crystal  space group  case  theory  remark  energy relative to the P3m1 ordering with 50% unlike pairs [meV per atom]
hexagonal TiSi3O8  P-6m2  P-6m2 chemical order, 50% hetero-pairs  DFT-r2SCAN  doubtful: it includes the strain energy of another functional's geometry  0.244
trigonal Pd2Te2SeS  P3m1  P3m1 chemical order, 12% hetero-pairs  DFT-PBE  doubtful: it includes the strain energy of another functional's geometry  19.18
NaLiS2  P63/mmc  -  DFT-PBE  -  25.91